First-principles data

| compound | space group | system | method | remark | result |
|---|---|---|---|---|---|
| Si2N2O | Cmc21 | Cr on Si's site, charge +1, spin 1/2, about C1 symmetry, nucleus: Si with 1 O at 1.61 Å and 3 N at 1.71 to 1.76 Å, 2.97 Å from the atom with the most spin | DD-PBE0 on HSE06 geometries | the isotropic part lacks core polarization | isotropic hyperfine interaction with the ²⁹Si nucleus -14.3 MHz; ²⁹Si dipolar hyperfine coupling T (A∥ = a_iso + 2T) -1.39 MHz |
| one tantalum atom incorporated on the silicon sublattice of CoSi₂ at 1.9 Å below the Co/Si-terminated (110) face | - | - | r2SCAN+rVV10 on rescaled rev-vdW-DF2 geometries | the same calculation in rev-vdW-DF2 missed its lab check on pure metals | substitutional energy of Ta at the Si site (μ_Ta and μ_Si from the pure solids) 0.38 eV; segregation energy ΔE_seg referenced to a like site 3.8 Å beneath the surface (negative values favour this site) -0.24 eV |
| α-cristobalite SiO2(101) with 4.9 single silanols per nm² | - | band of the rock of CH3 bonded to Si (the higher in wavenumber of 2 such; 4 modes per cell) at the reacting site after the step O-H* + SiMe3(NC4H8) → O-SiMe2(NC4H8)* + CH4, 1.6 nm² cell | r2SCAN+rVV10 | not checked against measurements; the product may have lower forms | I_IR per cell (E ⊥ surface) 42 km/mol |
| Ti_4 supported on non-terminated Si(100) with a p(2×2) buckled-dimer structure | - | lowest-energy structure found, unreacted with the surface | r2SCAN+rVV10 | this method missed its lab check; may include a change of the surface itself; an atom lies within the surface; the intact adatom is only metastable; a much lower form may have been missed; rests on an intact structure that is metastable against reacting with the surface; the flat form isn't level | dissociation energy for loss of one atom as an isolated adatom 0.42 eV |
| near-interface O vacancy in a-SiO₂/β-Ga₂O₃(-201) | - | at a depth of 5.7 Å in amorphous SiO₂ from interface 1, 2-fold coordinated by Si | HSE06 | one site in one model; shallow levels aren't counted | lowest-formation-energy charge state, E_F at VBM of β-Ga₂O₃ 2 e; equilibrium charge state for E_F at E_C of β-Ga₂O₃ 0.00 e |
| amorphous gallium-zinc oxide (1:1 Ga:Zn) | - | O atom (bonded to 2 Ga and 2 Zn; 3.63 Å from the defect) at interstitial H (charge -1; as H on metal; nearest metals Zn at 1.7 Å, Zn at 1.7 Å, Ga at 2.6 Å, Ga at 3.0 Å and Zn at 3.4 Å) | HSE06 on r2SCAN geometries | such values missed their lab check; a learned potential made the glass; the structure isn't a minimum in HSE06; usually not the lowest form at this charge | ¹⁷O quadrupolar coupling constant C_Q -3.55 MHz |
| gaseous Ni(OH)(acac) | - | name: (acetylacetonato)(hydroxo)nickel | G0W0@ωB97X-D3(BJ)//ωB97X-D3(BJ) | not checked against measurements | binding energy of occupied level 1 counted down from the HOMO, degenerate levels counted once 9.1 eV; binding energy of occupied level 2 counted down from the HOMO, degenerate levels counted once 9.1 eV; binding energy of occupied level 3 counted down from the HOMO, degenerate levels counted once 9.4 eV; binding energy of occupied level 4 counted down from the HOMO, degenerate levels counted once 10.4 eV; binding energy of occupied level 5 counted down from the HOMO, degenerate levels counted once 10.4 eV; binding energy of occupied level 6 counted down from the HOMO, degenerate levels counted once 10.5 eV |
| Nb | No. 229 | H_i-N_i defect pair, 108-site supercell, pair separation 3.74 Å, 1 common host neighbor, H coordinated by 4 Nb and N by 6 Nb | PBEsol on rescaled r2SCAN geometries | not checked against measurements; the interaction reaches far, so further shells and periodic images may matter | pair binding energy (positive when binding is favorable) 0.043 eV |
| InAlP2 | P-4m2 | Si on P's site | r²SCAN | - | distance between Si and its nearest neighbor Al in the +1 charge state 2.44 Å; off-centre displacement of the Si atom at charge +1 0.18 Å |
| diamond (Fd-3m) with B on 0.781% of the C sites (1.4×10²¹ cm⁻³) | - | periodic array of neutral dopants, at the undoped r2SCAN lattice, no spin-orbit coupling | LAK on r2SCAN geometries | the same calculation in HSE06 missed its lab check | calculated change in E_g on adding as many holes to the undoped host in jellium 0.014 eV; m*_opt (undoped host + jellium, same hole concentration) 0.493 m0; unscreened ħω_p (undoped host, same hole concentration in jellium) 1.97 eV |
| reaction Co(iPr-amd)2(g) + SiH3CH3(g) → CoSi(s) + 4 CH3CCH(g) + 2 CH3CN(g) + 1/2 C2H4(g) + 8 H2(g) + N2(g) | - | iPr-amd: N,N'-diisopropylacetamidinate | ωB97M-V with measured sublimation enthalpies and rev-vdW-DF2's formation energy of the solid | this method missed its lab check | reaction enthalpy ΔH at T = 298 K 10.63 eV |
| decomposition step of surface-bound cyclic CH(SiH)CHCHCHCH to cyclic CH(Si)CHCHCHCH plus adsorbed H on Si/Ti-terminated Ti₅Si₃(0001) | - | - | optB88-vdW//rev-vdW-DF2 | not checked against measurements; the program warned about an electronic state | reaction energy with each species adsorbed separately -0.84 eV |
| amorphous gallium-zinc oxide (5:1 Ga:Zn) | - | O atom (bonded to 3 Ga; 3.18 Å from the defect) at interstitial H (charge +1; as a hydroxyl; nearest metals Ga at 2.4 Å, Ga at 2.5 Å, Ga at 2.9 Å, Ga at 3.1 Å and Zn at 3.3 Å) | r²SCAN | not checked against measurements; a learned potential made the glass; without the cell's charged background, about 0.2 eV higher per unit of positive charge; with the core hole its sign may differ | initial-state ΔBE(O 1s) vs. the O mean in the defect-free film 0.98 eV; O 1s binding energy shift without final-state effects, relative to the same atom in the absence of the defect 0.21 eV |
| bilayer of GaSe-type Ga2SeTe (Se-Ga-Ga-Te from the bottom) in AbbA CbbC stacking | - | anion positions in capital letters, lowest atomic plane first | HSE06-D3(BJ) on r2SCAN+rVV10 geometries | not checked against measurements | potential step (top vacuum minus bottom vacuum) 652.6 mV |
| vitreous As₂Se₃ | - | reaction As-Se + NH3 → As-NH2 + H-Se of one molecule with one As-Se bond, after reaction at a typical 2.5 Å bond between the As under attack (3 Se neighbors) and the leaving Se (2 As neighbors, bond angle 88°) | r2SCAN+rVV10 | a learned potential made the glass; the attacked bond doesn't fully break | partial charge of the attacked arsenic from Bader analysis 0.97 e; atoms-in-molecules (AIM) net charge of the leaving selenium -0.14 e; Bader charge on the N atom of the molecule -1.32 e; Bader charge of the transferred hydrogen -0.02 e |
| (001) facet of SnF₄ | - | reaction Sn(OH)3* + F* + H2O(g) → Sn(OH)4* + HF(g) at a top Sn atom (originally bonded to 6 F), surface area of 1.65 nm² per cell | ωB97M-V//r2SCAN+rVV10 | not checked against measurements; a state is an ion pair, not a neutral adsorbed molecule | ΔE of ligand uptake 0.01 eV |
| monoclinic HfO₂ | - | Ni interstitial (Niᵢ), N↑ − N↓ equivalent to 0 μB at q = +2 and 1 μB at q = +1 | HISS + one-dimensional multiphonon theory with HSE06 coupling | a lower electronic state was found; other routes probably dominate; depends on where the coupling is taken; such values missed their lab check badly, and real capture can be far faster | direct nonradiative multiphonon electron capture cross section at T = 300 K, initial charge state +2 2.3e-23 cm² |
| SiH₃(ads) on N(CH₃)₂-precovered Mo(321) with a N(CH₃)₂ areal density of 3.6 × 10^14 cm⁻² | - | in-plane cell area 1.11 nm² | RPBE//rev-vdW-DF2 | the same calculation in rev-vdW-DF2 missed its lab check on clean surfaces; an adsorbed state may be short-lived | formation energy with SiH₄(g) and H₂(g) as reference states -0.61 eV; weakening of adsorption relative to the clean surface (positive if weaker) 1.28 eV |
| a single W adatom at an A step (with a square microfacet) of Ru(0001) | - | - | PBEsol | the same calculation in r2SCAN+rVV10 missed its lab check on barriers; the adatom is metastable, as it's lower once it enters or rearranges the surface; the saddle is unconfirmed | diffusion barrier for hopping along the lower step edge 1.244 eV |
| the reaction Si2H6* → 2 SiH3* on Si-terminated tetragonal WSi2(112) precovered with 4.8 CH3 per nm² | - | 1.24 nm² cell | rev-vdW-DF2 | the barrier may be too high, as the path starts above the reactants' lowest state; the layer rearranges into a higher form than its reference, and a lower one may exist | Si···Si distance in the TS, breaking bond 2.55 Å; magnitude of the imaginary vibrational wavenumber at the saddle point, slab kept rigid 160 cm⁻¹; net Bader charge on the adsorbate in the activated complex -0.01 e; ZPE correction to E_a,fwd -0.02 eV |
| pristine rutile GeO₂(110) | - | etch step Br2(g) → Br (on 1 Ge) + Br (on 1 O) (Br2 breaking its Br-Br bond), simulation cell of 1.07 nm² | r2SCAN+rVV10 | sensitive to the slab's thickness | vibrational zero-point correction to ΔE_ads of the unreacted molecule 0.02 eV; zero-point term in the energy of reaction, referenced to the separated reactants 0.02 eV |
| Re | No. 194 | La substituting for Re at the I2 intrinsic stacking fault on (0001) | RPBE on r2SCAN geometries | not checked against measurements; the reference site may not be converged | E_seg at the site nearest the fault plane, negative for binding -0.481 eV |
| interstitial O near the interface of amorphous Al2O3 on amorphous SiO2 | - | 2.6 Å into the amorphous Al2O3 from interface 1, bonded to 1 Al + 1 Si at charge +1, bonded to 1 Al + 1 Si at charge -2, Fermi level at the VBM of amorphous Al2O3, against O2 molecules | r²SCAN | one site in one model; includes a wider rearrangement of the stack; the defect moves or rebonds away from this site; not converged with the cell's size; its depth differs with its charge; not checked against measurements | formation energy of the -1 charge state 1.22 eV |
| gallium diffusion along the CSL heterointerface of Rh(111) and Al-terminated α-phase Al₂O₃(0001) | - | 3:1 lattice match, 30° rotation, strains of -2.2% and -2.2% in Al₂O₃ | r²SCAN | this method missed its lab check; an idealized interface; the cell's two interfaces act on each other across the thin layer | Q ∥ [-101] (incl. any defect formation) 2.01 eV; Q ∥ [1-21] (incl. any defect formation) 2.01 eV; minimum activation energy over directions, referenced to bulk diffusion -1.36 eV; activation energy in the easiest direction minus the bulk value, plus the segregation energy -1.70 eV |
| amorphous indium-zinc oxide (2:1 In:Zn) | - | O atom (of a hydroxyl; neighbours In at 2.25 Å (which has 6 O), In at 2.29 Å (6 O), In at 2.30 Å (6 O); H at 0.983 Å; 0.98 Å from the defect) at interstitial H (charge +1; as a hydroxyl; nearest metals Zn at 2.4 Å, In at 2.5 Å, In at 2.6 Å, In at 2.7 Å and Zn at 2.8 Å), broadening of 1 eV, energy axis shifted so the ZnO peak matches experiment | r2SCAN with a full core hole | not checked against measurements; a learned potential made the glass | X-ray absorption cross-section σ at O K-edge peak 1 of 3 1.39 Mb; O K-edge absorption cross section at the 2nd of 3 peaks 1.16 Mb; absolute height of the 3rd of 3 oxygen K-edge absorption peaks 0.36 Mb |
| clean W(110) + 14.2 H/nm² | - | recoil ejection of WH from the surface, WH incl. shared ligands, outward surface-normal recoil of 11.74 eV (one trajectory), 10 W-W, 2 W-H, 2 H-W surface bonds, W 1.10 Å below the top atom, 0.85 nm² cell, 0 K, fragment: kicked atoms plus attached ligands, detached ones removed | r2SCAN molecular dynamics | - | rise of the leaving fragment at t = 16.19 fs 0.55 Å; rise of the leaving fragment at t = 31.59 fs 1.03 Å; rise of the leaving fragment at t = 48.69 fs 1.51 Å; rise of the leaving fragment at t = 70.22 fs 2.04 Å; rise of the leaving fragment at t = 94.42 fs 2.53 Å; rise of the leaving fragment at t = 125.22 fs 3.02 Å |
| extra O atom at an interstitial site near the amorphous ZrO₂/amorphous Al₂O₃ interface | - | in amorphous Al₂O₃, 1.5 Å from interface 1, coordinated by 1 Al and 3 Zr in charge state +2 and by 3 Al and 1 Zr in charge state -2 | TASK | one site in one model; the defect moves or rebonds away from this site; its depth differs with its charge; the same calculation in HSE06 missed its lab check | effective correlation energy U (negative for negative-U behavior), charge state +1 -1.37 eV |
| Zn₂SnO₄ (P₄₁₂₂) with Mo at 1.5×10²¹ cm⁻³ on 12.5% of Sn sites | - | neutral dopants arranged periodically, fixed undoped r2SCAN cell, without spin-orbit interaction | TASK on r2SCAN geometries | not checked against measurements | mean position of the minority-spin Mo d resonance in the conduction band with respect to the valence band top 4.57 eV; minority-spin Mo d conduction-band level bottom above the VBM 4.15 eV; top of the spin-minority Mo d states lying in the conduction band relative to the valence band maximum 5.01 eV; occupied fraction of the Mo d-derived minority-spin level inside the conduction band 0.0 %; fraction on the molybdenum atom of the minority-spin Mo d level in the conduction band 72 % |
| 5-coordinated surface site of ScF₃ (100) | - | ligand transfer F* + SOCl2 → Cl* + SOFCl, which hands Cl to a top Sc atom (originally bonded to 5 F), surface area of 1.62 nm² per cell | r2SCAN+rVV10 | - | zero-point energy correction to the activation barrier, relative to the adsorbed state -0.02 eV; ZPE correction to the transition-state energy (vs. separated reactants) 0.01 eV; change in zero-point energy on adsorption, before reaction 0.03 eV; ZPVE correction to ΔE_rxn (separated products relative to separated reactants) 0.01 eV |
| Zn4SeS3 | P-43m | Ag on Zn's site, an ordered alloy | DD-RSH-CAM | a charge may not be stable; a further charge may be stable; a lower state may be missing; this method missed its lab check | highest stable charge q 1 e; lowest thermodynamically stable charge state -1 e |
| RuAl | Pm-3m | K migration by the vacancy mechanism, on Al's site, paired with a vacancy of Al | optB86b-vdW on r2SCAN geometries | not checked against measurements; a structure wasn't relaxed in its final electronic state; a lower path may be missing; activation energies built on it missed their lab check | migration barrier in all three dimensions 3.25 eV; peak energy of the highest impurity–vacancy exchange step, measured from the most strongly bound impurity–vacancy pair 3.25 eV |
| amorphous In-Ga oxide (In:Ga = 2:1) | - | Ga atom (bonded to 5 O; 3.18 Å from the defect) at interstitial H (charge +1; as a hydroxyl; nearest metals In at 2.5 Å, In at 2.6 Å, In at 2.8 Å, Ga at 2.8 Å and In at 3.1 Å) | LAK on r2SCAN geometries | such values missed their lab check; a learned potential made the glass | ⁷¹Ga quadrupole coupling constant (C_Q) 16.4 MHz |